Calculated properties

## C10H16FeN6O2 (space group Cc)
r2SCAN+rVV10 results
mean electron mass: 5.40 electron masses

## K2MnF5·H2O (space group P21/m)
r2SCAN+U shifted to the HSE06 gap results
refractive index at long wavelengths: 1.45
electronic permittivity: 2.11
refractive index at 589 nm: 1.46
birefringence at long wavelengths: 0.037
birefringence at 589 nm: 0.040
Abbe number: 64
experimental value: refractive index = 1.431 (single crystal, at 486 nm, greatest principal value)

## Ti4GaAsN2 (space group P-6m2)
DFT (r2SCAN) results
mean Bader basin volume (Ti): 9.4 Å³
mean Bader basin volume (Ga): 22.0 Å³
mean Bader basin volume (As): 20.0 Å³
mean Bader basin volume (N): 11.8 Å³

## Y2Pd3 (space group Cmce)
DFT (r2SCAN) results
reflectance (450 nm): 51 %
reflectance (550 nm): 47 %
reflectance (633 nm): 47 %
reflectance (650 nm): 48 %

## MgZr3Cu4 (space group I4/mmm)
DFT (r2SCAN) results
nearest neighbours (Mg–Cu): 2.73 Å
nearest neighbours (Zr–Cu): 2.73 Å

## La3Au2In (space group P4/mmm)
DFT (r2SCAN) results
elastic constant (C11): 87.0 GPa
elastic constant (C12): 46.4 GPa
elastic constant (C13): 55.8 GPa
elastic constant (C33): 83.0 GPa
elastic constant (C44): 21.1 GPa
elastic constant (C66): 27.5 GPa

## Au2SbTe (space group R3m)
DFT (r2SCAN) results
mean Bader basin volume (Au): 21.9 Å³
mean Bader basin volume (Sb): 23.9 Å³
mean Bader basin volume (Te): 27.9 Å³

## Na2MnZr2Se6 (space group C2/m)
r2SCAN+rVV10 shifted to the HSE06 gap results
refractive index at 589 nm (perpendicular to the ab plane): 2.75
refractive index at 589 nm (at 16° from a): 3.78
refractive index at 589 nm (at 16° from b): 4.03

## Ba4As2Se (space group Fd-3m)
r2SCAN+rVV10 results
nearest neighbours (Ba–Se): 3.22 Å
nearest neighbours (Ba–As): 3.26 Å

## Ba4FePu3O12 (space group P-1)
r2SCAN+U results
volume: 15.9 Å³ per atom

## Na2SrPuBr8 (space group P2/m)
r2SCAN+U results
site moments (Pu): 4.06 μB

## C14H38N4NiO10 (space group P-1)
r2SCAN+rVV10 results
mean Bader basin volume (N): 9.9 Å³
mean Bader basin volume (H): 4.7 Å³
mean Bader basin volume (Ni): 9.0 Å³
mean Bader basin volume (C): 8.1 Å³
mean Bader basin volume (O): 17.4 Å³

## Sc2MgRu (space group P4/mmm), 99Ru nuclear gamma resonance (NGR) spectrum
DFT (r2SCAN) results
isomer shift against Ru metal (Ru): -0.01 mm/s
quadrupole coupling (Ru): 0.43 mm/s
field gradient Vzz (Ru): 5.59 ×10²¹ V/m²
field gradient's asymmetry (Ru): 0.00

## CaMgPdGe2 (space group I-4m2)
DFT (r2SCAN) results
quadrupole coupling size (Mg): 0.949 MHz
highest NQR line (Mg): 0.285 MHz
field gradient Vzz (Pd): -0.92 ×10²¹ V/m²
field gradient's asymmetry (Pd): 0.00
quadrupole coupling size (Pd): 14.6 MHz
highest NQR line (Pd): 4.39 MHz

## C7H7ClN2S (space group P-1)
hybrid DFT (HSE06) results
theoretical band gap: 4.40 eV

## Ca3IrAg (space group Fmmm)
DFT (r2SCAN) results
mean Bader basin volume (Ca): 15.8 Å³
mean Bader basin volume (Ir): 38.7 Å³
mean Bader basin volume (Ag): 41.3 Å³

## ordered RbCd0.5Zn0.5Cl3 (space group R-3)
hybrid DFT (HSE06) results
theoretical band gap: 3.34 eV

## C6H4Cl2O2 (space group P21/c)
r2SCAN+rVV10 results
electron mass (at 12° from the normal to the ab plane): 1.9 m_e
electron mass (at 12° from a): 7.0 m_e
electron mass (along b): 9.6 m_e

## HgH2F3 (space group P21/m)
r2SCAN+rVV10 results
electrons per atom (filled shells, Hg 5d): 9.9
band centre from the Fermi level (filled shells, Hg 5d): -6.62 eV
electrons per atom (filled shells, H 1s): 0.3
band centre from the Fermi level (filled shells, H 1s): -8.81 eV
electrons per atom (filled shells, F 2p): 5.6
band centre from the Fermi level (filled shells, F 2p): -5.11 eV

## CsLi2Sb (space group Pmmn)
r2SCAN+rVV10 results
field gradient Vzz (Cs): -6.36 ×10²¹ V/m²
field gradient's asymmetry (Cs): 0.29
quadrupole coupling size (Cs): 0.527 MHz
highest NQR line (Cs): 0.112 MHz
field gradient Vzz (Li): 0.27 ×10²¹ V/m²
field gradient's asymmetry (Li): 0.01

## RhAl2 (space group I4/mmm)
DFT (r2SCAN) results
wavelength (dip in reflectance): 510 nm
reflectance (dip in reflectance): 39 %

## Rb2SnW3O12 (space group C2)
r2SCAN with spin–orbit coupling results
valence spin splitting: 3 meV
conduction spin splitting: 180 meV

## CoZn3 (space group P63/mmc)
DFT (r2SCAN) results
largest spin moment within a sphere: 1.50 μB

## Y2Pt2Al (space group C2/c)
DFT (r2SCAN) results
interband ε2 (3 eV): 8.0
interband ε2 (5 eV): 7.1

## Cs3CaGe2Cl9 (space group P-3m1)
hybrid DFT (HSE06) results
theoretical band gap: 3.31 eV

## Au2PdAl (space group Cmcm)
DFT (r2SCAN) results
mean Bader charge (Au): -0.76 e
mean Bader charge (Pd): -0.49 e
mean Bader charge (Al): 2.01 e

## Ca5AgSn4 (space group P4/mmm)
DFT (r2SCAN) results
permittivity at 633 nm (ε1): -8.2
permittivity at 633 nm (ε2): 9.0

## C12H16CaK2N12O16 (space group C2/m)
r2SCAN+rVV10 results
elastic constant (C46): 1.7 GPa

## Rb2LiDyBr6 (space group Fm-3m)
r2SCAN+rVV10 shifted to the HSE06 gap results
onset of direct absorption at 10 per μm: 5.75 eV
direct absorption at 589 nm: 0.00 per μm
efficiency of an ideal solar cell 0.5 μm thick by direct absorption: 0.0 %

## Rb2CeSc2Se6 (space group C2/m)
r2SCAN+rVV10 results
distance to the next valence band: 0.00 eV

## W2MoSe4S2 (space group P3m1)
r2SCAN+rVV10 shifted to the HSE06 gap results
refractive index at 589 nm (across c): 4.78
refractive index at 589 nm (along c): 3.22

## La2Ir4AlSn3 (space group P-4m2), 193Ir nuclear gamma resonance (NGR) spectrum
DFT (r2SCAN) results
mean isomer shift against Ir metal: -0.05 mm/s